Computed values

crystal; symmetry; functional; permittivity at 633 nm (ε1); permittivity at 633 nm (ε2)
PtPdMg₆; R3̄m; r²SCAN; -2.1; 8.0
Au₃AgPd₄; P2/m; r²SCAN; -9.2; 18
Rh₂La₃; R3̄c; r²SCAN; 2.2; 17
RhHfSc; P4/nmm; r²SCAN; 1.7; 19
La2AgAuSi2; P-6m2; r²SCAN; 2.0; 13
Ga₆Zn₆Mg; P6/mmm; r²SCAN; -48; 30
HfZr2NiAg2Al3; Amm2; r²SCAN; 0.57; 20
NiRh3Ga4; Fmmm; r²SCAN; 1.5; 13
TaAl3; I4/mmm; r²SCAN; 0.60; 23
Ga₂Pt₄Ca; P4₂/mnm; r²SCAN; 3.5; 20
Sr2Ge; P63/mmc; r²SCAN; 11; 19
In₅AuY; P4/mmm; r²SCAN; -14; 27
Zn₃Au₃Cu₂; P6̄2m; r²SCAN; -10; 10
TaSnS₃; Pnma; r2SCAN+rVV10; 2.7; 12
Ta2VW; Fm-3m; r²SCAN; 1.7; 17
Sn₂In₂Sr; P3̄m1; r²SCAN; 19; 23